Formula  Symmetry  Method  Largest atomic magnetic moment [μ_B]  Saturation magnetization [T]  Absolute spin polarisation at the Fermi level [%]  Energy of the lowest non-ferromagnetic order relative to the ferromagnetic state [meV per magnetic atom]
MnNb2N3  Pca21  r2SCAN meta-GGA  3.38  0.00  0.00  -158
rhombohedral intermetallic Zr₂Mn₅Sn₃  R3m, No. 160  r2SCAN meta-GGA  3.69  1.04  25  10